B2 CoGa (Pm-3m), -0.75% biaxial strain in the (111) plane; PET-OMat-S (machine-learned potential); energy relative to the unstrained structure 1.450 meV per atom; mean in-plane stress (negative in compression) -2.608 GPa
Rh5Pt (Cmmm); PBEsol (remark: without LO-TO splitting); maximum zone-center phonon frequency (no LO-TO splitting) 236 cm-1
ordered Hg0.75Cd0.25S (Amm2); r2SCAN; V/N 26.0 Å³ per atom
Ca2In (Cmc21); r²SCAN+rVV10 (remark: doubtful); N(E) within ~0.2 eV of EF 0.422 states/eV per atom
C6H6Cl6FeO9Ru2 (P-1); r²SCAN+rVV10; maximum first-shell bond length around hydrogen 0.991 Å
Pb5HgSeTe5 (P3m1); HSE06; CBM effective mass 0.17 mₑ
C4H9NO2Se (P-1); r²SCAN+D3(BJ) (remark: doubtful); harmonic average of the effective mass of holes over crystal directions 2.644 mₑ
V4Pd5Pt3 (C2); PBEsol; formation energy per atom -0.43 eV atom⁻¹
HgCd2S2Se (I4mm); MACE-MPA-0 (machine-learned potential); single-crystal elastic constant C44 24.33 GPa; Poisson's ratio νH in the Hill approximation 0.329; aggregate compressional wave velocity VP 3.706 km s⁻¹; transverse wave speed cT in a polycrystalline solid 1.871 km s⁻¹; θD from elastic constants 222.1 K
PdFeO2 (R-3m), in the PdCoO2 lattice; HSE06; theoretical Eg 0.00 eV
Co2Pt2Ni3 (Cm); HSE06; formation energy per atom -0.33 eV atom⁻¹
gamma-SeO2 (Pmc21); LDA; theoretical Eg 3.34 eV
Pr2CuN3 (Immm); HSE06; theoretical Eg 0.00 eV
Co5Pd2 (C2/m); PBEsol; V/N 11.7 Å³ per atom
CrF6 (R-3), under biaxial strain of +0.75% in the (11-20) plane; rev-vdW-DF2; theoretical Eg 1.75 eV
Mn (Pm-3n); r2SCAN; ρ 8.685 g cm⁻³; mean nearest-neighbour distance 2.255 Å; lattice constant a 4.380 Å; average Mn-site bond length (first coordination sphere) 2.524 Å [experiment: Mn (α, A12, I-43m): density = 7.43 g/cm³ (293 K)]